First-principles data

| crystal | system | functional | remark | kinetic energy of the SiF2(OH) along the normal (at 10.3 fs) [eV] | kinetic energy of the SiF2(OH) along the normal (at 19.3 fs) [eV] | kinetic energy of the SiF2(OH) along the normal (at 31.3 fs) [eV] | kinetic energy of the SiF2(OH) along the normal (at 44.8 fs) [eV] | kinetic energy of the SiF2(OH) along the normal (at 62.8 fs) [eV] | kinetic energy of the SiF2(OH) along the normal (at 91.3 fs) [eV] |
|---|---|---|---|---|---|---|---|---|---|
| reconstructed amorphous SiO<sub>2</sub> surface with free OH, with 5.5 HF/nm² added | recoil ejection of SiF2(OH) from the surface, T = 0 K, supercell area 1.45 nm², one trajectory following a 14.24 eV outward normal recoil of the whole SiF<sub>2</sub>(OH) species, with its Si atom 1.40 Å deeper than the topmost atom and 1 Si–O bond to the surface | r2SCAN molecular dynamics | a learned potential made the glass | 12.20 | 9.72 | 6.78 | 4.21 | 2.11 | 0.98 |